Computed values

monoclinic Cu<sub>2</sub>HfRuS<sub>5</sub> (C2)
functional: r2SCAN+rVV10
magnetic moment: 0.0 Bohr magnetons per atom

ZrMo2O5 (P1)
functional: r2SCAN meta-GGA
remark: the magnetic order is undecided
magnetic moment: 0.0 Bohr magnetons per atom

monoclinic Ti<sub>2</sub>SnO<sub>6</sub> (P2/c)
functional: r2SCAN+rVV10
magnetic moment: 0.0 Bohr magnetons per atom

tetragonal NiAuB (P4/nmm)
functional: r2SCAN meta-GGA
magnetic moment: 0.0 Bohr magnetons per atom

hexagonal TiVO<sub>2</sub> (P-6)
functional: HSE06 hybrid DFT
magnetic moment: 0.2 Bohr magnetons per atom

trigonal Mg<sub>10</sub>Sn<sub>3</sub>B<sub>7</sub> (P-3)
functional: r2SCAN meta-GGA
magnetic moment: 0.0 Bohr magnetons per atom

orthorhombic AgNbSiS<sub>4</sub> (Amm2)
functional: r2SCAN+rVV10
magnetic moment: 0.0 Bohr magnetons per atom

monoclinic Mg<sub>2</sub>InC (C2/m)
functional: r2SCAN meta-GGA
magnetic moment: 0.0 Bohr magnetons per atom

monoclinic TiAsO<sub>3</sub> (C2)
functional: r2SCAN+U+rVV10
magnetic moment: 0.0 Bohr magnetons per atom

hexagonal ordered Sc<sub>0.25</sub>In<sub>0.75</sub>N (P6<sub>3</sub>mc)
functional: r2SCAN meta-GGA
magnetic moment: 0.0 Bohr magnetons per atom

hexagonal BaV<sub>2</sub>O<sub>2</sub>F<sub>8</sub> (P622)
functional: HSE06 hybrid DFT
magnetic moment: 0.0 Bohr magnetons per atom

rhombohedral Zn<sub>2</sub>TiMoN<sub>4</sub> (R-3m)
functional: r2SCAN meta-GGA
magnetic moment: 0.0 Bohr magnetons per atom

TlFeTe2 (I-42d)
functional: r2SCAN+rVV10
magnetic moment: 0.0 Bohr magnetons per atom

monoclinic ScSn<sub>2</sub>SbS<sub>6</sub> (P2<sub>1</sub>/c)
functional: HSE06+D3
magnetic moment: 0.0 Bohr magnetons per atom

Fe8Ti3O16 (P-1)
functional: r2SCAN+U
magnetic moment: 0.6 Bohr magnetons per atom

orthorhombic Ta<sub>4</sub>NiH<sub>5</sub> (Pbcm)
functional: r2SCAN meta-GGA
magnetic moment: 0.0 Bohr magnetons per atom

orthorhombic Ir<sub>2</sub>OsO<sub>6</sub> (Pbcn)
functional: r2SCAN meta-GGA
magnetic moment: 0.0 Bohr magnetons per atom

BaY2TiO6 (Pnma)
functional: r2SCAN+rVV10
magnetic moment: 0.0 Bohr magnetons per atom

monoclinic CrIr<sub>2</sub>O<sub>7</sub> (C2/c)
functional: r2SCAN+rVV10
magnetic moment: 0.2 Bohr magnetons per atom

monoclinic MnFeGe<sub>2</sub> (C2/m)
functional: r2SCAN meta-GGA
magnetic moment: 0.0 Bohr magnetons per atom

orthorhombic ZnNi<sub>2</sub>GeO<sub>5</sub> (Imma)
functional: r2SCAN+U
magnetic moment: 0.0 Bohr magnetons per atom

GdCo (I41/amd)
functional: r2SCAN meta-GGA
magnetic moment: 0.0 Bohr magnetons per atom

cubic PtSO<sub>4</sub> (Im-3m)
functional: r2SCAN meta-GGA
magnetic moment: 0.0 Bohr magnetons per atom

Sc2MnAlBi (Pmc21)
functional: r2SCAN+rVV10
remark: the magnetic order is undecided
magnetic moment: 0.6 Bohr magnetons per atom